With DFT (r2SCAN), we obtain for a vacant O site near the interface between SiO$_{2}$ and relaxed Si$_{0.25}$Ge$_{0.75}$(001) (3.1 Å into the amorphous SiO2 from interface 1, at a site bonded to 2 Si) (remark: one site in one model; shallow levels aren't counted) a stable charge across the gap of Si0.25Ge0.75 of 0.00 e.